First-principles data

orthorhombic Mn₄Co₃CuZn₈ (Fmmm, #69) by PBEsol -> avg. distance from Cu to its 12 NNs 2.594 Å
tetragonal Cs₅HF₄ (I4/m, #87) by HSE06 -> a 9.672 Å, lattice parameter c 6.119 Å, ρ 4.301 g/cc, average nearest-neighbor distance 3.015 Å, minimum distance between any two atoms 3.004 Å
tetragonal LaYGa₂ (P4/mmm, #123) by r2SCAN+SOC (remark: doubtful: it includes the strain energy of another functional's geometry) -> E_form -0.66 eV per atom
orthorhombic GaAl₅Sb₆ (Pmm2, #25) by HSE06 -> calculated maximum bandgap in the neighbourhood of the Fermi energy 1.564 eV, calculated ε(lowest unoccupied) − ε(highest occupied) 1.564 eV
tetragonal YFeGe (I4/mmm, #139), substitutional Zn on the Ge site (Zn_Ge), substituted fraction x = 1/10 by PBEsol -> DOS within ~0.4 eV of EF 0.760 states/eV per atom, spin polarization near the Fermi level -24.87 %, total spin moment ms of the cell 3.295 μ_B, highest spin moment of any atom 0.568 μ_B
triclinic Ti₃Se₂S₃Te (P1, #1) by HSE06+D3(BJ) -> DOS within ~0.4 eV of EF 0.140 states/eV per atom
Hf3Co2Ga4 (P3), neutral Co vacancy (next to 6 Ga and 3 Hf), 27-atom cell by r2SCAN+rVV10 -> DOS within ~0.4 eV of EF 0.443 states/eV per atom
tetragonal V₄Ru₄Ni₅(101) (I4/m, #87), 10.4 Å thick by PET-OMat-S (machine-learned potential) -> E_surf 2.57 J m⁻²
CaLa2InO (P2/m) by PBEsol -> a 4.847 Å, cell length b 5.013 Å, lattice parameter c 5.013 Å
monoclinic Fe₅Co₃B₈ (Pm, #6), neutral B monovacancy (V_B) (site 7 of 8), 32-atom supercell by HSE03 -> DOS within ~0.4 eV of EF 0.278 states/eV per atom, spin polarization near the Fermi level -20.95 %, total spin moment ms of the cell 29.82 μ_B, highest spin moment of any atom 2.645 μ_B
Rb2GeBr2I2 (I4/mmm) by PBEsol -> bulk modulus B0 16 GPa
hexagonal RhAl₆Ge₂(101̄0) (P6̄2m, #189), 11.6 Å thick by PET-OMat-S (machine-learned potential) -> E_surf 0.63 J m⁻²
monoclinic Ba₂ZnSn(010) (P2₁/m, #11), 9.6 Å thick by PBEsol -> electron affinity 1.57 eV
monoclinic Ca₂Pd₂Bi (C2/c, #15) by PBEsol -> V/N 22.8 Å^3/atom
monoclinic Ta₃TiC₃Si(010) (Cm, #8), 7.6 Å thick by HSE03 -> calculated band gap 0.00 eV
OsRuP4 (P2/m) by HSE06 -> calculated maximum bandgap in the neighbourhood of the Fermi energy 1.200 eV, calculated ε(lowest unoccupied) − ε(highest occupied) 1.200 eV
orthorhombic Cd₂ZnS₂Te(010) (Imm2, #44), 8.4 Å thick by r2SCAN -> E_surf 0.39 J m⁻²
trigonal TaVN(112̄0) (P3m1, #156), 6.0 Å thick by r2SCAN+SOC -> E_vac − EF 3.67 eV
TiCo6Al5 (Cmmm), neutral Al-on-Co antisite (next to 7 Al and 1 Ti), 36-atom cell by HSE12s (remark: doubtful: the cells may be in different spin or electronic states, so their differences needn't come from the stated change) -> DOS within ~0.4 eV of EF 0.353 states/eV per atom
monoclinic Ga₅AlN₆ (Pm, #6), neutral Ga monovacancy (V_Ga) (site 5 of 5), vs. pure elements, 24 atoms/cell by rMS-RPBEl (remark: doubtful: it includes the strain energy of another functional's geometry) -> defect formation energy 6.31 eV
rhombohedral Ti₄Mo₃ (R3̄m, #166) by r2SCAN+SOC (remark: doubtful: it includes the strain energy of another functional's geometry) -> E_form -0.05 eV per atom
Ti2Sn2SSe7 (P1), neutral Sn vacancy (next to 6 Se), 36-atom cell, from the pure elements by mBEEF (remark: doubtful: it includes the strain energy of another functional's geometry) -> defect formation energy 1.88 eV
ScZr8 (I4/mmm), (001) surface, 4.4 Å film by r2SCAN (remark: doubtful) -> DOS within ~0.2 eV of EF 1.304 states/eV per atom
monoclinic MnBeTe₂ (Cm, #8) by PBEsol (remark: not the ground state) -> transverse elastic wave velocity in the polycrystal 1.962 km/s, elastic-constant Debye temperature TD 221.4 K, directional harmonic mean hole mass ⟨1/mh*⟩⁻¹ 0.300 m₀
tetragonal MgAl₂Se₄ (I4̄, #82), substitutional As on the Se site (As_Se), substituted fraction x = 1/20 by PBEsol -> substitution energy E_sub 2.21 eV
Sc3Ir2Sn (P4/mmm), (110) surface, 8.8 Å film by LDA -> DOS within ~0.2 eV of EF 0.657 states/eV per atom
monoclinic Ag₂InGaSe₂Te₂(100) (C2, #5), 15.6 Å thick by SOGGA -> ionization potential 5.24 eV
Li4SrAs2 (R-3m), (11-20) surface, 10.9 Å film by LDA -> calculated band gap 0.98 eV
Ni2AuIn2 (P3m1), Cd substituting for Au (6-fold site), 1 in 6 by r2SCAN+SOC -> DOS within ~0.4 eV of EF 0.528 states/eV per atom
Co5Al6 (C2/m), Sn substituting for Al (12-fold site), 1 in 18 by r2SCAN -> DOS within ~0.4 eV of EF 0.404 states/eV per atom
orthorhombic lead tetraborate (PbB₄O₇) (Pmn2₁, #31), substitutional P on the O site (P_O) (site 1 of 4), substituted fraction x = 1/28 by B3PW91 -> calculated maximum bandgap in the neighbourhood of the Fermi energy 2.091 eV, calculated ε(lowest unoccupied) − ε(highest occupied) 2.091 eV, total spin moment ms of the cell 1 μ_B, highest spin moment of any atom 0.377 μ_B
rhombohedral Ru₂FeAl (R3̄m, #166), substitutional Hf on the Fe site (Hf_Fe), substituted fraction x = 1/8 by vdW-DF2 -> DOS within ~0.4 eV of EF 0.735 states/eV per atom, spin polarization near the Fermi level 2.29 %, total spin moment ms of the cell 3.002 μ_B, highest spin moment of any atom 2.522 μ_B